Computed values

Within r²SCAN on r²SCAN+rVV10 geometries, a C atom (in C8H19MoN2S; bonded to N and 3 C; one of 2 alike) of the adsorbed product of the step O-Mo(NtBu)2(NMe2)* + H2S → O-Mo(NtBu)2(SH)* + HNMe2 (earlier: Mo(NtBu)2(NMe2)2 binds at O-H and loses NMe2 as HNMe2) on (101) surface of α-cristobalite SiO₂ with a single-silanol density of 4.9 nm⁻² (areal coverage of 0.61 per square nanometer) (remark: the product may have lower forms) is found to have a ground-state partial charge on C from Bader analysis of 0.43 e, a Bader atomic charge q(C) in the core-hole final state, hole charge counted of -0.67 e, a core-hole-induced increase in the adsorbate's Bader electron count (overestimates CT) of 0.11 and a max–min spread in initial-state C 1s chemical shifts among like atoms of 0.11 eV.
Si–O bond cleavage in SiF₃-OSi(OH)₃ (a cluster model of SiO₂) by F⁻ in aqueous solution (2 additional explicit H₂O, etchant at 1 mol L⁻¹, associative reaction path) was studied in LC-ωPBE-D3(BJ)/SMD//B3LYP-D4 (remark: this method missed its lab check; the change with temperature is unreliable), where its log₁₀(k_TST/s⁻¹) per bond (80 °C, [etchant] = 1 M) equals 6.2.
Within HSE06 ΔSCF on r²SCAN+rVV10 geometries, a C atom (bonded to H, O and 2 C; one of 4 alike) of intact adsorbed Ti(OiPr)4 on bare β-Si3N4(0001) (coverage 0.67 per nm²) (remark: its lab check passed, but had no case like this; the surface is metastable, as it has a lower form) is found to have a C 1s core ionization energy (relative to the vacuum level of the surface with no adsorbate, calibrated using one experimental peak) of 292.47 eV.
Within r²SCAN+rVV10, the reaction AlCl3(g) → AlCl2* + Cl* (dissociative adsorption; AlCl2 goes to the Ge rest atom and Cl to the Ge adatom) at an adatom and the nearest rest atom (bare Ge and bare Ge) on clean Ge(111)-2×2 adatom surface (1.66 nm² slab cell) is found to have a bond distance of the new Al-Ge bond in the product state of 2.44 Å and a bond distance of the new Cl-Ge bond in the product state of 2.20 Å.
Within r²SCAN on HSE06 geometries, Na on Al's site in α-Al2O3 [R-3c] (charge -1, spin 1/2, about C1 symmetry, nucleus: Na with 6 O at 2.04 to 2.25 Å, part of the defect, 2.1 Å from the atom with the most spin) is found to have a ²³Na nuclear quadrupole coupling constant of 5.42 MHz and a site spin magnetisation (Voronoi-cell integration) of 0.011 electrons.
the reaction WOF4(g) + 2/3 CH3CH2OH(g) → W(s) + 1/3 CO2(g) + CO(g) + 4 HF(g) was studied in CCSD(T) with measured sublimation enthalpies, where its reaction enthalpy at 298 K equals 3.11 eV.
Within r²SCAN-D4/SMD//B3LYP-D4 with no outer waters and a literature proton hydration energy, the aqueous half-reaction [TiF3(H2O)3]⁺ + e⁻ ⇌ [TiF3(H2O)3] (remark: the same calculation in ωB97M-V/SMD missed its lab check; the method's mean absolute error on like measurements is 0.26 V) is found to have an E° vs SHE of -0.44 V.
the gas-phase reaction GeH3(OSiMe3) → GeH2 + SiMe3(OH) was studied in PBE0-D3(BJ) (remark: not checked against measurements), where its single-step entropy of activation, ΔS‡, at 298 K and 1 bar equals -1 J/(mol K).
Within r²SCAN+rVV10, the reaction F(g) → F(surface) on initially bare Rh(100), after adsorbing 7.0 F per nm² (1.15 nm² cell) (remark: this method missed its lab check; its electronic state is in doubt) is found to have an average reaction energy from zero to this coverage of -3.97 eV.
An O atom (bonded to 3 Ga; 3.51 Å from the defect) at an O vacancy (charge 0; the missing O was bonded to 3 Ga; nearest metals Ga at 1.4 Å, Ga at 2.2 Å, Ga at 2.8 Å, Zn at 3.3 Å and Ga at 3.3 Å) in amorphous Ga-Zn oxide (Ga:Zn = 2:1) was studied in DFT (r2SCAN) (remark: such values missed their lab check; a learned potential made the glass), where its ¹⁷O quadrupole coupling C_Q (eQV_zz/h) equals 6.10 MHz and its asymmetry parameter of the nuclear quadrupole interaction equals 0.58.
One He atom in borosilicate glass with an atomic ratio B:Si = 4:15 (modeled as Si₃₀B₈O₇₂) (at rest in the lowest-energy site of one cell, centered 3.09 Å from the nearest atom of the pristine glass, shortest contact He–O 3.10 Å) was studied in r²SCAN+rVV10 (remark: the glass is a bond-switching model), where its net charge on the He atom by Bader partitioning equals -0.01 e, its maximum displacement d_max of any glass atom equals 0.01 Å and its deformation energy of the glass equals 0.00 eV.
Within LC-ωPBE-D3(BJ)/SMD//B3LYP-D4, the aqueous oxidation of the Si-H bond of Si(OSiH3)(SiH3)2-H (a cluster model of silicon's native oxide) by peracetic acid with HF (3 further explicit waters, etchant at 1 mol/L, its parts already together, an alternative to the lowest path found, one-step oxidation) (remark: this method missed its lab check) is found to have an effective activation Gibbs energy at 25 °C (maximum rise above the lowest preceding minimum, reactants included) of 167.9 kJ mol⁻¹.
interstitial H near the orthorhombic HfO₂(100)/amorphous Al₂O₃ interface (3.6 Å into the amorphous Al2O3 from interface 1, bonded to 1 O at charge +1, bonded to 2 Al at charge -1, Fermi level at the VBM of orthorhombic HfO2, against H2 molecules) was studied in HISS (remark: one site in one model; includes a wider rearrangement of the stack; not checked against measurements), where its formation energy (q = +1) equals -3.71 eV.
Within ωB97X-D3(BJ), the reactant complex of the gas-phase ligand exchange TiH3Br + BH3 → TiH4 + BH2Br (singlet) is found to have a ΔS with respect to the free reactants at 298 K and 1 bar of -144.7 J/(mol K), a r(Ti–B) for the extra bond linking the two reactants of 2.10 Å, a Ti-B Mayer bond order (extra bond between the reactants) of 0.64, a r(Ti–H) for the extra bond linking the two reactants of 1.93 Å, a Ti-H Mayer bond order (extra bond between the reactants) of 0.29 and a r(H–B) for the extra bond linking the two reactants of 1.27 Å.
Br bound to the Si vacancy in TiSi [Pnma, no. 62] (Br neighboring 5 Ti and 2 Si, vacancy creation included, reference states: Br₂(g) for added Br, elemental silicon for removed Si) was studied in DFT (r2SCAN) (remark: not checked against measurements), where its solution energy E_sol excluding zero-point energy equals 2.93 eV and its solution energy E_sol including zero-point energy equals 2.96 eV.
Within DFT (r2SCAN), a free-standing 0.76 nm diameter [2-1-10] nanowire of Pt2Al3 [P-3m1] (12 atoms per repeat, as Al7Pt5) (remark: this method missed its lab check on elements' work functions) is found to have a workfunction ϕ of 4.42 eV.
Within DFT (r2SCAN), brittle cleavage on a (0001) plane containing an interstitial hydrogen layer in Ru [P6₃/mmc, no. 194] (H at the cleaved surface after relaxation, H areal density 7.9 nm⁻², i.e. 1 per 2 in-plane primitive cells, uncharged cell, interlayer spacing 2.13 Å at the cut) is found to have a vacuum work function (of the face with H) of 5.08 eV.
the gas-phase ligand exchange NbH3Cp2 + Al(CH3)3 → NbH3(CH3)Cp + Al(CH3)2Cp was studied in ωB97M-V//ωB97X-D3(BJ) (remark: not checked against measurements; one step's saddle wasn't found in DFT), where its enthalpy of the singlet transition state for step 1 of 2 relative to the separated reactants at 298 K equals 148.4 kJ mol⁻¹.
A Ga atom (bonded to 5 O; 3.98 Å from the defect) at interstitial H (charge -1; as a hydroxyl; nearest metals Zn at 2.3 Å, Ga at 2.3 Å, Ga at 2.4 Å, Ga at 2.7 Å and Ga at 3.0 Å) in amorphous Ga-Zn oxide (Ga:Zn = 5:1) was studied in LAK on r²SCAN geometries (remark: such values missed their lab check; a learned potential made the glass; metals trap two of the electrons; includes a lasting rearrangement of the glass), where its nuclear quadrupole coupling constant C_Q of ⁷¹Ga equals 9.3 MHz.
An O atom (bonded to 2 In and 1 Zn at 1.98 to 2.06 Å) in amorphous In-Zn oxide (In:Zn = 1:1) (defect-free, quenched sample 7) was studied in DFT (r2SCAN) (remark: such values missed their lab check; a learned potential made the glass), where its ¹⁷O quadrupole coupling C_Q (eQV_zz/h) equals 5.42 MHz and its asymmetry parameter of the nuclear quadrupole interaction equals 0.86.
Within rev-vdW-DF2, the reaction IrCl3* + Si* → IrCl2* + SiCl* on Si-terminated IrSi(011) (axes b < a < c) precovered with 7.6 Si per nm² (simulation cell of 1.57 nm² in the surface plane) (remark: this method missed its lab check on clean surfaces' barriers; an adsorbed state may be short-lived; it may split as it lands; the surface itself rearranges) is found to have an E_TS − E_IS, with the reactants adsorbed separately as the initial state of 0.92 eV.
An O atom (of a hydroxyl; neighbours Zn at 2.05 Å (which has 4 O), Zn at 2.23 Å (4 O), In at 2.29 Å (6 O), Zn at 2.44 Å (5 O); H at 0.972 Å; 0.97 Å from the defect) at interstitial H (charge +1; as a hydroxyl; nearest metals Zn at 2.4 Å, Zn at 2.6 Å, Zn at 2.6 Å, In at 2.7 Å and Zn at 2.8 Å) in a-InZnO (In:Zn = 1:2) was studied in r²SCAN with a full core hole (remark: such values missed their lab check; a learned potential made the glass), where its change in oxygen K-edge X-ray absorption onset energy from that of the same atom without the defect equals 1.99 eV and its O K-edge XAS centroid shift vs. the same atom in the defect-free structure equals 0.79 eV.
Within r²SCAN + T-matrix and Boltzmann transport, interstitial As in 4H-SiC [P63mc] (4H polytype, charge +5, no free-carrier scattering, averaged over directions) (remark: this method missed its lab check on dopants that give free carriers; the defect's scattering is probably a little low; rough, as it's largely extrapolated to long waves) is found to have a phononic thermal conductivity at 300 K with 1 × 10²¹ defects per cubic centimetre of 64.2 W m-1 K-1.
Within r²SCAN+rVV10//rev-vdW-DF2, Ta(CH₃O)₄(NH₃)* → Ta(CH₃O)₄* + NH₃* on TaN(101̄1) (ε phase, N-term.) (remark: this method puts whole depositions too far uphill) is found to have an energy of reaction with all species adsorbed separately of -1.02 eV.
Within r²SCAN+rVV10, the band of the O-H stretch of OH bonded to Ga (2 modes per cell) at the reacting site before the step O-H* + O-AlCl2* → (O)2AlCl* + HCl (earlier: AlCl3 monomer binds at O-H and loses Cl as HCl) on a-InGaZnO₄ terminated by OH at an areal density of 6.9 nm⁻² (lateral cell size 1.2 nm²) (remark: one small patch, and a learned potential made the glass; other bonds also changed, which the equation doesn't show) is found to have a mean internuclear distance r of the bonds taking part in the stretch of 0.962 Å and a Cartesian interatomic force constant along the bond of 49.9 eV/Å².
Within HSE06 on r²SCAN geometries, an In atom (bonded to 5 O; to 6 O without the defect; 2.46 Å from the defect) at interstitial H (charge -1; as H on metal; nearest metals In at 1.8 Å, Ga at 1.9 Å, In at 2.5 Å, Zn at 2.6 Å and In at 3.2 Å) in amorphous mixed oxide of indium, gallium and zinc in the atomic proportions 2:3:1 (remark: such values missed their lab check, which had only other elements; a learned potential made the glass; usually not the lowest form at this charge) is found to have a C_Q(¹¹⁵In) of -66 MHz.
P diffusion along the coincident-site Rh(111)/Si₃N₄(0001) heterointerface (β-Si₃N₄) (25:3 coincidence cell, rotation angle 30°, Si₃N₄ strained by 2% and 2%) was studied in DFT-PBEsol (remark: the same calculation in r2SCAN missed its lab check; an idealized interface), where its substitutional phosphorus energy relative to the most stable phosphorus state there equals 0.00 eV, its relative stability of the P_Rh–V_Rh pair (energy above the most stable P state there) equals 0.73 eV and its energy difference between the P interstitial or interstitialcy and the most stable state of P there equals 1.12 eV.
gas-phase SiH₂Cl₂ activation by RuCl₂(CO)₂ through oxidative addition to yield Ru(SiH₂Cl)Cl₃(CO)₂ was studied in ωB97M-V//ωB97X-D3(BJ) (ωB97X-V for some structures) (remark: this method missed its lab check on transition metals' reaction enthalpies; a species has a lower, rearranged form; a species is a high-lying triplet, not what would really form), where its Δ_rH(298 K) equals 135.0 kJ mol⁻¹, its reaction free energy ΔG at 100 °C and 1 bar equals 186.4 kJ mol⁻¹, its reaction free energy ΔG at 200 °C and 1 bar equals 200.9 kJ mol⁻¹, its reaction free energy ΔG at 300 °C and 1 bar equals 215.3 kJ mol⁻¹ and its reaction free energy ΔG at 400 °C and 1 bar equals 229.6 kJ mol⁻¹.
near-interface Ga vacancy in a pseudomorphic Al₀.₅Ga₀.₅N/GaN(0001) heterostructure (1.0 Å deep in GaN from interface 1, the Ga-polar (0001) face of GaN in contact with Al₀.₅Ga₀.₅N, 4-fold N coordinated) was studied in hybrid DFT (HSE06) (remark: one site in one model; a metastable level; the defect moves or rebonds away from this site; includes a wider rearrangement of the stack; this method missed its lab check), where its thermodynamic charge transition level ε(+3/+2) referenced to the GaN valence band maximum equals 0.94 eV, its conduction band minimum of GaN minus the (+3/+2) charge transition level equals 2.27 eV, its thermodynamic charge transition level ε(+3/+2) referenced to the Al₀.₅Ga₀.₅N valence band maximum equals 1.31 eV and its conduction band minimum of Al₀.₅Ga₀.₅N minus the (+3/+2) charge transition level equals 2.83 eV.
one Br atom on free-standing graphene with a four-atom hole (one C and its three neighbours) was studied in transition-state theory on r²SCAN+rVV10 (remark: not checked against measurements; bonds of the sheet break open; rough, by a factor of ten or more; no tunnelling), where its log10 of the jump frequency in s⁻¹ from the landing site over the through-membrane barrier at 25 °C equals -3.4, its decadic log of the Arrhenius prefactor (s⁻¹) for penetration from where it lands at 25 °C equals 11.4, its log10 of the jump frequency in s⁻¹ from the landing site over the through-membrane barrier at 400 °C equals 4.9 and its decadic log of the Arrhenius prefactor (s⁻¹) for penetration from where it lands at 400 °C equals 11.5.
Within optB88-vdW//rev-vdW-DF2, the formation of ScBr₂* and Br* from ScBr₃* on the Al/Sc-terminated Al₃Sc(111) slab with C₂H₅ preadsorbed at a surface density of 5.2 nm⁻² (simulation cell of 1.16 nm² in the surface plane) (remark: the same calculation in rev-vdW-DF2 missed its lab check on clean surfaces' barriers; the layer rearranges into a higher form than its reference, and a lower one may exist; getting through the layer probably has a higher barrier) is found to have an activation energy from the adsorbed reactant of 0.95 eV and a transition-state energy referenced to the vapour-phase reactant of -0.56 eV.
Within HSE06 on r²SCAN geometries, a Ga atom (bonded to 4 O; 3.87 Å from the defect) at an O vacancy holding two H (charge +2; as one H on metal and a hydroxyl; the missing O was bonded to 2 Ga and 1 Zn; nearest metals Ga at 1.9 Å, Ga at 2.2 Å, Zn at 2.6 Å, Ga at 3.0 Å and Ga at 3.6 Å) in amorphous mixed oxide of indium, gallium and zinc in the atomic proportions 1:4:1 (remark: such values missed their lab check; a learned potential made the glass) is found to have a nuclear quadrupole coupling constant C_Q of ⁷¹Ga of -19.7 MHz.